manganese aluminum (MnAl) (P4/mmm)
functional: DFT (PBEsol)
density of states within about 0.4 eV of the Fermi energy: 0.595 states/eV per atom
spin polarization around the Fermi energy: -40.17 %
max. atomic spin moment m_s: 2.285 Bohr magnetons
experiment: MnAl (τ, P4/mmm): ordered moment 1.94 μB (for Mn)

Hf5SSe9 (Cm), free-standing 2D crystal, 2-layer-thick film
functional: rev-vdW-DF2
directionally averaged hole effective mass (harmonic mean): 0.184 m_e